DFT results

Task: estimate the r²SCAN+rVV10 result for MoO2Cl2 adsorbed on fluorinated anatase TiO2(101), with 5.2 terminal F and 5.2 bridging F per nm² (adsorbed without dissociation, 0.86/nm²) (remark: at best metastable, as a reacted form is lower in r2SCAN+rVV10).
Answer: shortest nonbonded Mo···F distance between adsorbate Mo and surface F 2.91 Å, largest Mo-O bond length change upon adsorption 0.008 Å and largest Mo-Cl bond length change upon adsorption 0.005 Å